First-principles data

aqueous Ge-O scission with F⁻ as the etching species (Ge(OH)F2-OGe(OH)3 cluster for GeO2), 3 additional explicit water molecules, 1 M etchant, associative mechanism / B3LYP-D4/C-PCM (remark: this method missed its lab check) / free energy rise between the two structures that determine the ωB97M-V barrier (25 °C): 22.0 kJ/mol
4H-silicon carbide, F-B pair (F_C–B_C), 4H polytype, charge +1, spin 1/2, on the quasi-cubic site of C and the quasi-cubic site of C, about C1 symmetry, nucleus: Si with 4 C at 1.87 to 1.90 Å, 3.12 Å from the atom with the most spin / DD-PBE0 on HSE06 geometries (remark: this charge is never the stable one) / site spin magnetisation (Voronoi-cell integration): 0.017 electrons
Mn substituting for Ni at the (110) twin boundary in MnP-type NiSi, 2.94 solute atoms per nm² / LDA (remark: the functionals differ on the solute's moment) / Mn solute magnetic moment: 0.60 μ_B
neutral Zr atom interacting with a neutral Rh atom in vacuum, ΔE = E_pair − ΣE_atom, lowest electronic state identified / scalar-relativistic ωB97M-V (remark: not checked against measurements) / interaction potential at an internuclear distance of 0.3 Å: 10689.2 eV / interaction potential at an internuclear distance of 0.35 Å: 7288.3 eV / interaction potential at an internuclear distance of 0.4 Å: 5146.0 eV / interaction potential at an internuclear distance of 0.45 Å: 3611.4 eV / interaction potential at an internuclear distance of 0.5 Å: 2609.2 eV / interaction potential at an internuclear distance of 0.6 Å: 1475.0 eV
Sb substituting for S in free-standing monolayer 2H-MoS2 / HSE06 (remark: a charge is only barely stable; such values missed their lab check) / (+1/0) donor level above the valence band: 0.03 eV / (+1/0) donor level below the conduction band: 2.20 eV / CTL (+1/0) w.r.t. vacuum: -6.35 eV
wet-etch step in which HF in water breaks the Si-O bond of the SiO2 cluster model SiF3-OSi(OH)3, 3 additional explicit water molecules, 1 M etchant, associative mechanism / ωB97M-V/C-PCM//B3LYP-D4 (remark: this method missed its lab check) / free energy of activation ΔG_act (25 °C, max. rise from reactants or any prior minimum): 34.0 kJ/mol / log₁₀(k_TST/s⁻¹) per bond (25 °C, [etchant] = 1 M): 6.8
gaseous Sn(SiH3)2, name: bis(silyl)tin / ωB97M-V//ωB97X-D3(BJ) / spin multiplicity of the ground state: 1
the aqueous conversion of [Zr(H2PO4)(OH)(H2O)6]²⁺ (dodecahedral, singlet, ligand bound by 1 phosphoryl O, protonated at phosphoryl O ×2) to [Zr(HPO4)(H2O)6]²⁺ (dodecahedral, singlet, ligand bound by 2 phosphoryl O, protonated at phosphoryl O), balanced by liquid water; ligand, in any protonation state: phosphate / LC-ωPBE-D3(BJ)/SMD//B3LYP-D4 with no outer waters (remark: not checked against measurements) / standard-state Gibbs free energy change (25 °C): -14.1 kJ/mol
clean (111) surface of copper in comparison with amorphous SiO2 bearing 4.1 OH per square nanometer, initial uptake of HfI4 after the inhibitor acetylacetone (enol) (100 Pa; a full layer wherever it stays), precursor pressure at the surface 10 Pa / transition-state theory on optB88-vdW//r2SCAN+rVV10 (no better than guessing on published processes) (remark: r2SCAN+rVV10 missed its lab check on sticking probabilities; first steps on ideal surfaces, not a film's selectivity; one patch of a glass that a learned potential made; the reference surface relaxed to a lower form; the slab has a lower form; this approach missed its lab check on selectivity; uptake on Cu(111) is rough) / log10 of the uptake selectivity for Cu(111) over SiO2 (ratio of rates) at 150 °C: 0.0 / log10 of the uptake selectivity for Cu(111) over SiO2 (ratio of rates) at 250 °C: 0.0 / log10 of the uptake selectivity for Cu(111) over SiO2 (ratio of rates) at 350 °C: -0.8
a-InGaZnO4 (cooling rate 3 K/ps), Zn atom (neighbours O at 1.97, 1.97, 2.07 and 2.14 Å; H at 1.70 Å; nearest metal Zn at 2.87 Å; 1.7 Å from the defect) at interstitial H (charge 0; as H on metal; nearest metals Zn at 1.7 Å, Zn at 1.8 Å, Ga at 2.9 Å, Zn at 3.4 Å and Zn at 3.5 Å) / HSE06 on r2SCAN geometries (remark: a learned potential made the glass; this form is never the stable one in HSE06) / l = 0 component of the spin population in the atom's PAW augmentation sphere: -0.011 electrons / p-projected spin density integrated over the atomic PAW sphere: 0.014 electrons / net spin of d character in the atom's projector augmented-wave sphere: 0.067 electrons
methylated amorphous SiO2 with 2.8 Si-CH3/nm² and 1.4 OH/nm² (model of SiOCH), TiI4 adsorbed, cell footprint 1.45 nm² / ωB97M-V//r2SCAN+rVV10 (remark: not checked against measurements; one patch of a glass that a learned potential made; the slab may have a lower form) / E_ads of the molecule (negative = bound): -0.69 eV
gas-phase dissociative electron attachment e⁻ + GeH(OMe)2 → Ge(OMe)2⁻ + H / r2SCAN-D4//ωB97X-D3(BJ) (remark: not checked against measurements) / reaction threshold energy from thermochemistry at 0 K: 0.86 eV